Simulation summary

A Zn atom (neighbours O at 1.93, 1.93 and 2.03 Å; H at 1.66 Å; nearest metal Zn at 2.92 Å; 1.66 Å from the defect) at an O vacancy holding two H (charge 0; as two H on metals; the missing O was bonded to 4 Zn; nearest metals Zn at 1.9 Å, Zn at 2.0 Å, Zn at 2.1 Å, Zn at 2.1 Å and Zn at 3.7 Å) in amorphous oxide with a metal composition of In:Ga:Zn = 1:1:4 was studied in HSE06 on r2SCAN geometries (remark: such values missed their lab check; a learned potential made the glass; includes a lasting rearrangement of the glass; the sign means little, as η is near 1), where its ⁶⁷Zn quadrupole coupling constant (C_Q) equals -9.9 MHz and its asymmetry parameter of the nuclear quadrupole interaction equals 0.98.
A Zn atom (bonded to 4 O; 2.98 Å from the defect) at an O vacancy holding one H (charge +1; as H on metal; the missing O was bonded to 2 In and 1 Zn; nearest metals In at 1.9 Å, In at 2.2 Å, Zn at 3.0 Å, Ga at 3.2 Å and In at 3.7 Å) in amorphous oxide with a metal composition of In:Ga:Zn = 3:1:1 was studied in HSE06 on r2SCAN geometries (remark: such values missed their lab check; a learned potential made the glass; includes a lasting rearrangement of the glass), where its ⁶⁷Zn quadrupole coupling constant (C_Q) equals -24.9 MHz.